amorphous Ga-Zn oxide (Ga:Zn = 1:2), O atom (of those within 4 Å) whose 1s level changes most at an O vacancy (charge 0)
functional: r²SCAN with a full core hole
remark: such values missed their lab check; a learned potential made the glass; some sites include a lasting rearrangement of the glass
centroid of the O K-edge X-ray absorption spectrum from 528 to 548 eV, broadened by 1 eV, aligned to the experimental peak of ZnO and averaged over the 6 O sites coordinated by 2 Ga and 1 Zn: 538.67 eV
centroid of the O K-edge X-ray absorption spectrum from 528 to 548 eV, broadened by 1 eV, aligned to the experimental peak of ZnO and averaged over the 5 O sites coordinated by 1 Ga and 2 Zn: 538.63 eV
centroid of the O K-edge X-ray absorption spectrum from 528 to 548 eV, broadened by 1 eV, aligned to the experimental peak of ZnO and averaged over the 5 O sites coordinated by 1 Ga and 3 Zn: 538.68 eV
O K-edge XAS centroid (528–548 eV, 1 eV broadening, calibrated to the measured ZnO peak, averaged over the 8 O sites bonded to 4 Zn): 538.67 eV
O K-edge XAS onset shift vs. the same atom without the defect (mean of 28 sites): -0.31 eV
shift in the O K-edge onset energy relative to the same atom in the defect-free structure, lowest value among 28 sites: -1.02 eV

amorphous In-Ga-Zn oxide (In:Ga:Zn = 10:1:1), O atom (of those within 4 Å) whose 1s level changes most at an O vacancy (charge +2)
functional: r²SCAN with a full core hole
remark: such values missed their lab check; a learned potential made the glass; some sites aren't minima in HSE06; some sites include a lasting rearrangement of the glass
center of gravity of the O K-edge absorption from 528 to 548 eV (mean of the 3 sites coordinated to 2 In, 1 Ga and 1 Zn, with 1 eV broadening, energy scale calibrated to the measured ZnO peak): 538.28 eV
O K-edge XAS centroid (528–548 eV, 1 eV broadening, calibrated to the measured ZnO peak, averaged over the 6 O sites bonded to 3 In): 538.46 eV
centroid of the O K-edge X-ray absorption spectrum from 528 to 548 eV, broadened by 1 eV, aligned to the experimental peak of ZnO and averaged over the 8 O sites coordinated by 3 In and 1 Zn: 538.04 eV
O K-edge XAS centroid (528–548 eV, 1 eV broadening, calibrated to the measured ZnO peak, averaged over the 10 O sites bonded to 4 In): 538.12 eV
O K-edge XAS onset shift vs. the same atom without the defect (mean of 33 sites): -0.20 eV
shift in the O K-edge onset energy relative to the same atom in the defect-free structure, lowest value among 33 sites: -1.14 eV

amorphous InGaZnO4 of low density (5.24 g/cm³), random O atom, defect-free
functional: r²SCAN with half a core hole
remark: such values missed their lab check; a learned potential made the glass
normalized first moment of the O K-edge absorption spectrum over 528–548 eV (1 eV broadening, calibrated to the measured ZnO peak, 64-site average): 538.85 eV
lowest O K-edge XAS centroid among 64 sites (528–548 eV window, 1 eV broadening, aligned to the experimental peak of ZnO): 538.16 eV
O K-edge XANES centroid energy (max. of 64 sites, range 528–548 eV, broadening 1 eV, calibrated to the expt. ZnO peak): 539.66 eV
1σ(E_centroid) for O K-edge XAS over 64 sites: 0.30 eV
centroid of the O K-edge X-ray absorption spectrum from 528 to 548 eV, broadened by 1 eV, aligned to the experimental peak of ZnO and averaged over the 6 O sites coordinated by 2 Ga and 1 Zn: 539.16 eV
O K-edge XAS centroid (528–548 eV, 1 eV broadening, calibrated to the measured ZnO peak, averaged over the 3 O sites bonded to 3 Ga): 539.52 eV

non-crystalline In-Zn oxide of metal composition In:Zn = 5:1, random O atom, defect-free
functional: r²SCAN with half a core hole
remark: such values missed their lab check; a learned potential made the glass
centroid of the O K-edge X-ray absorption spectrum from 528 to 548 eV, broadened by 1 eV, aligned to the experimental peak of ZnO and averaged over the 3 O sites coordinated by 2 In and 2 Zn: 538.54 eV
O K-edge XAS centroid (528–548 eV, 1 eV broadening, calibrated to the measured ZnO peak, averaged over the 17 O sites bonded to 3 In): 538.34 eV
centroid of the O K-edge X-ray absorption spectrum from 528 to 548 eV, broadened by 1 eV, aligned to the experimental peak of ZnO and averaged over the 16 O sites coordinated by 3 In and 1 Zn: 538.44 eV
O K-edge XAS centroid (528–548 eV, 1 eV broadening, calibrated to the measured ZnO peak, averaged over the 18 O sites bonded to 4 In): 538.30 eV

non-crystalline In-Zn oxide of metal composition In:Zn = 1:1, O atom (of those within 4 Å) whose 1s level changes most at an O vacancy (charge 0)
functional: r²SCAN with half a core hole
remark: such values missed their lab check; a learned potential made the glass; some sites may ionize in a larger cell; some sites aren't minima in HSE06; some sites include a lasting rearrangement of the glass
centroid of the O K-edge X-ray absorption spectrum from 528 to 548 eV, broadened by 1 eV, aligned to the experimental peak of ZnO and averaged over the 3 O sites coordinated by 3 In and 1 Zn: 538.54 eV
centroid of the O K-edge X-ray absorption spectrum from 528 to 548 eV, broadened by 1 eV, aligned to the experimental peak of ZnO and averaged over the 7 O sites coordinated by 1 In and 3 Zn: 538.64 eV
O K-edge XAS onset shift vs. the same atom without the defect (mean of 25 sites): -0.30 eV
shift in the O K-edge onset energy relative to the same atom in the defect-free structure, lowest value among 25 sites: -0.75 eV
ΔE_onset (O K-edge XAS, same atom with defect minus without, max over 25 sites): 0.33 eV
SD (1σ) of the shift in O K-edge XANES onset energy over 25 sites: 0.27 eV

a-In–Ga–Zn–O with cation ratio In:Ga:Zn = 2:2:1, hydroxyl's O at interstitial H (charge +1)
functional: LAK with a full core hole on r²SCAN geometries
remark: such values missed their lab check; a learned potential made the glass; some sites include a lasting rearrangement of the glass
centroid of the O K-edge X-ray absorption spectrum from 528 to 548 eV, broadened by 1 eV, aligned to the experimental peak of ZnO and averaged over the 3 O sites coordinated by 2 In and 1 Ga: 539.31 eV
centroid of the O K-edge X-ray absorption spectrum from 528 to 548 eV, broadened by 1 eV, aligned to the experimental peak of ZnO and averaged over the 4 O sites coordinated by 2 In and 1 Zn: 539.34 eV
O K-edge XAS centroid (528–548 eV, 1 eV broadening, calibrated to the measured ZnO peak, averaged over the 4 O sites bonded to 3 In): 539.29 eV
centroid of the O K-edge X-ray absorption spectrum from 528 to 548 eV, broadened by 1 eV, aligned to the experimental peak of ZnO and averaged over the 5 O sites coordinated by 1 In and 1 Ga: 539.76 eV
center of gravity of the O K-edge absorption from 528 to 548 eV (mean of the 4 sites coordinated to 1 In, 1 Ga and 1 Zn, with 1 eV broadening, energy scale calibrated to the measured ZnO peak): 539.33 eV
centroid of the O K-edge X-ray absorption spectrum from 528 to 548 eV, broadened by 1 eV, aligned to the experimental peak of ZnO and averaged over the 3 O sites coordinated by 1 In and 1 Zn: 539.14 eV

a-In–Ga–Zn–O with cation ratio In:Ga:Zn = 1:4:1, O atom (of those within 4 Å) whose 1s level changes most at an O vacancy (charge +2)
functional: r²SCAN with a full core hole
remark: such values missed their lab check; a learned potential made the glass; most sites include a lasting rearrangement of the glass
O K-edge XANES centroid energy (max. of 34 sites, range 528–548 eV, broadening 1 eV, calibrated to the expt. ZnO peak): 539.22 eV
1σ(E_centroid) for O K-edge XAS over 34 sites: 0.30 eV
centroid of the O K-edge X-ray absorption spectrum from 528 to 548 eV, broadened by 1 eV, aligned to the experimental peak of ZnO and averaged over the 4 O sites coordinated by 2 Ga and 1 Zn: 538.74 eV
O K-edge XAS centroid (528–548 eV, 1 eV broadening, calibrated to the measured ZnO peak, averaged over the 11 O sites bonded to 3 Ga): 538.78 eV
centroid of the O K-edge X-ray absorption spectrum from 528 to 548 eV, broadened by 1 eV, aligned to the experimental peak of ZnO and averaged over the 3 O sites coordinated by 1 Ga and 2 Zn: 538.68 eV
centroid of the O K-edge X-ray absorption spectrum from 528 to 548 eV, broadened by 1 eV, aligned to the experimental peak of ZnO and averaged over the 3 O sites coordinated by 2 In and 2 Ga: 538.51 eV

a-In–Ga–Zn–O with cation ratio In:Ga:Zn = 5:1:3, random O atom, defect-free
functional: LAK with a full core hole on r²SCAN geometries
remark: such values missed their lab check; a learned potential made the glass
normalized first moment of the O K-edge absorption spectrum over 528–548 eV (1 eV broadening, calibrated to the measured ZnO peak, 48-site average): 538.40 eV
lowest O K-edge XAS centroid among 48 sites (528–548 eV window, 1 eV broadening, aligned to the experimental peak of ZnO): 537.92 eV
O K-edge XANES centroid energy (max. of 48 sites, range 528–548 eV, broadening 1 eV, calibrated to the expt. ZnO peak): 538.84 eV
1σ(E_centroid) for O K-edge XAS over 48 sites: 0.24 eV
centroid of the O K-edge X-ray absorption spectrum from 528 to 548 eV, broadened by 1 eV, aligned to the experimental peak of ZnO and averaged over the 6 O sites coordinated by 2 In and 1 Ga: 538.48 eV